Simulation summary

Q: What does PBEsol+SOC give for Cr3N (P-6m2)?
A: The computed bandgap energy is 0.00 eV.